First-principles data

With r²SCAN, we obtain for an O atom (of a hydroxyl; neighbours In at 2.17 Å (which has 6 O), In at 2.18 Å (6 O), In at 2.37 Å (4 O); H at 0.990 Å; 0.99 Å from the defect) at interstitial H (charge -1; as a hydroxyl; nearest metals Zn at 2.2 Å, In at 2.6 Å, Ga at 2.6 Å, In at 2.7 Å and In at 2.8 Å) in amorphous phase of InGaZnO4 (3 K/ps quench) (remark: such values missed their lab check; a learned potential made the glass; metals trap two of the electrons, and in HSE06 such forms are almost never as stable as charge +1; includes a lasting rearrangement of the glass) a ¹⁷O NMR quadrupolar coupling parameter C_Q of -5.11 MHz and an electric-field-gradient (EFG) asymmetry η of 0.79. Calculations on cyclo[CH2CH2CH2CHCH] adsorbed on Al/Ni-terminated NiAl(110) with detailed balance with unit sticking on rev-vdW-DF2 (remark: this method missed its lab check on binding energies) yield a log10 of the desorption rate constant in s⁻¹ at 200 °C of 11.1, a log10 of the desorption rate constant in s⁻¹ at 300 °C of 11.9 and a log10 of the desorption rate constant in s⁻¹ at 400 °C of 12.4. With transition-state theory on r2SCAN+rVV10 (no better than guessing on published processes), we obtain for the initial uptake of bis(ethylcyclopentadienyl)ruthenium after the inhibitor hexanethiol (100 Pa; a layer with a one-molecule gap in each cell wherever it stays) on bare TiN(100) substrate compared with an amorphous Si3N4 substrate exposing 4.3 NH2 and 4.3 NH sites per nm² (under 10 Pa of precursor) (remark: this method missed its lab check on sticking probabilities; first steps on ideal surfaces, not a film's selectivity; one patch of a glass that a learned potential made; the slab has a lower form; this approach missed its lab check on selectivity; uptake on Si3N4 is rough; uptake on TiN(100) may be too low) a decades of uptake selectivity, TiN(100) over Si3N4, at 150 °C of -11.2, a decades of uptake selectivity, TiN(100) over Si3N4, at 250 °C of -9.0 and a decades of uptake selectivity, TiN(100) over Si3N4, at 350 °C of -7.4. Calculations on an O–vacancy defect pair (O_N–V_N) in sinoite (disilicon dinitride oxide) (charge +1, spin 1/2, about C1 symmetry, nucleus: Si with 1 O at 1.63 Å and 1 N at 1.74 Å, 2.56 Å from the atom with the most spin) with HSE06 (remark: this charge is never the stable one; the isotropic part lacks core polarization) yield an A_iso(²⁹Si) of 49.5 MHz and a ²⁹Si dipolar hyperfine coupling T (A∥ = a_iso + 2T) of -27.3 MHz. With r2SCAN + Landauer transport, we obtain for W-for-Ti substitution at the (011) twin boundary of C54-TiSi2 (0.88 solute atoms per nm², with a the shortest axis and c the longest) (remark: this method missed its lab check on pure metals' clean boundaries; the solute hardly binds there; the solute's site lies off the boundary plane; may not be converged) an impurity-induced excess boundary resistance (resistance × area) of 0.134 fΩ m², a resistance-area product of 0.961 fΩ m², an average electron reflection coefficient of 37.0 % and a Landauer conductance per unit cross-sectional area of 0.3854 ×10¹⁵ S/m². Calculations on the gas-phase reaction Ti(NMe2)3(O2CH) → TiH(NMe2)3 + CO2 with ωB97M-V//PBE0-D3(BJ) (remark: not checked against measurements) yield a HTS − H_reactants at 298 K, single step of 173.5 kJ mol⁻¹, a GTS − G_reactants at 298 K and 1 bar, single step of 173 kJ mol⁻¹, a GTS − G_reactants at 500 K and 1 bar, single step of 172 kJ mol⁻¹ and a GTS − G_reactants at 700 K and 1 bar, single step of 172 kJ mol⁻¹. With LAK + Landauer transport, we obtain for the Os-rich (1 0 0) antiphase boundary with displacement vector 1/2[1 -1 1] in CsCl-type OsAl (remark: the same calculation in r2SCAN missed its lab check on pure metals' clean boundaries) a resistance-area product of 4.54 fΩ m², an average electron reflection coefficient of 85.1 % and a Landauer conductance per unit cross-sectional area of 0.1875 ×10¹⁵ S/m². Calculations on regular Hf–O bond near the interface between amorphous InGaZn4O7 and amorphous HfO2 on top of it (1.7 Å into the amorphous HfO2 from interface 2, total charge 0, reaction: among the atoms of Hf-O + HF, a step that breaks In-F, Zn-F, Hf-O, Hf-O and O-H and forms Zn-O, O-H, Hf-F and Hf-F) with r²SCAN (remark: one path at one site in one model; may include a change elsewhere in the stack; not checked against measurements) yield an EFS − EIS of 0.96 eV. With LAK on r2SCAN geometries, we obtain for an O atom (bonded to 3 Ga; 2.58 Å from the defect) at interstitial H (charge -1; as H on metal; nearest metals Ga at 1.5 Å, Ga at 2.9 Å, Ga at 2.9 Å, Ga at 3.0 Å and Ga at 3.0 Å) in amorphous Ga2O3 (remark: such values missed their lab check; a learned potential made the glass; usually not the lowest form at this charge; includes a lasting rearrangement of the glass) a ¹⁷O NMR quadrupolar coupling parameter C_Q of 5.21 MHz. Calculations on the aqueous complexation reaction [Bi(H2O)8]³⁺ + H2PO4⁻ = [Bi(H2PO4)(H2O)7]²⁺ + H2O (ligand, in any protonation state: phosphate) with r2SCAN-D4/SMD//B3LYP-D4 with no outer waters (remark: the same calculation in ωB97M-V/SMD missed its lab check; the method's mean absolute error on like measurements is 8.8 log units) yield a log K for binding at 25 °C of 7.3. With PBEsol, we obtain for polar orthorhombic (Pca21) ZrO2 with In on 3.12% of the cation sites and Ta on 3.12% of the cation sites (cell and ions relaxed to zero stress, single Zr30InTaO64 SQS cell) a ⟨ε^S⟩, static relative permittivity of 26.4, a static dielectric constant along the long a axis at fixed strain of 22.7, a low-frequency dielectric constant along [010], clamped cell of 29.0 and a clamped static relative permittivity along the polar axis c of 27.5. Calculations on Si• with Ge, O and Si back bonds near the interface of HfO2/SiO2 on Si0.75Ge0.25(001) coherently strained to Si (0.6 Å into the Si0.75Ge0.25 from interface 1, the upper (001) face of Si0.75Ge0.25 against SiO2, total charge 0, reaction: Si• + H2S → Si-SH + H) with r2SCAN+rVV10 (remark: one path at one site in one model; the released atom ends up bonded, not free; more than one step, with one saddle converged; not checked against measurements) yield a barrier for the forward reaction of 0.31 eV and a back-reaction barrier, Eb,rev of 0.32 eV.